Compound	System	Method	Remark	Thermodynamic threshold (T = 0 K) [eV]
gas-phase ion-pair formation e⁻ + GeH3(iPr) → GeH3⁻ + iPr⁺ + e⁻	-	ωB97M-V//ωB97X-D3(BJ)	not checked against measurements	8.61
the gas-phase dissociative ionization e⁻ + nBuNH2 → CH3CH2CH2CH2NH⁺ (rearranged) + H + 2 e⁻	parent molecule: butylamine	CCSD(T)//ωB97X-D3(BJ)	-	9.41
gas-phase ion-pair formation e⁻ + V(OMe)4 → V(OMe)3⁺ + OCH3⁻ + e⁻	-	B2GP-PLYP-D3(BJ)//ωB97X-D3(BJ)	not checked against measurements	8.44
GeF<sub>3</sub>⁻ formation by electron attachment to gas-phase GeF<sub>3</sub>I with loss of a neutral iodine atom	-	CCSD(T)//ωB97X-D3(BJ)	not checked against measurements	-0.99
gas-phase dissociative ionization e⁻ + SiEtCl2 → SiEtCl⁺ + Cl + 2 e⁻	-	CCSD(T)//ωB97X-D3(BJ)	not checked against measurements	11.76
gas-phase DI channel e⁻ + SiHF<sub>2</sub>Br → 2e⁻ + SiF<sub>2</sub>Br⁺ + H	-	PBE0-D3(BJ)//ωB97X-D3(BJ)	not checked against measurements	12.34
OH⁻ formation from AlH(OH) by gas-phase DEA with loss of neutral AlH	-	B2GP-PLYP-D3(BJ)//ωB97X-D3(BJ)	not checked against measurements	2.33
gas-phase ion-pair formation e⁻ + Li(Me-amd) → Li⁺ + Me-amd⁻ + e⁻	Me-amd: N,N'-dimethylacetamidinato	CCSD(T)//ωB97X-D3(BJ)	not checked against measurements	7.47